| compound | space group | case | theory | result |
|---|---|---|---|---|
| Pt2B | P63/mmc | Li substituting for Pt, 1 in 16 | r2SCAN meta-GGA | substitution energy -1.0 eV |
| BaCaIrGa(11-20) surface | R3m | 8.6 Å film | DFT-LDA | calculated band gap 0.0 eV |